DFT results

1. HgSi6O12 (space group Cmc21): DD-r²SCANH with spin-orbit coupling calculated energy gap 5.38 eV
2. Na2ZnB2O5 (space group C2/c): HSE06 hybrid DFT calculated energy gap 5.46 eV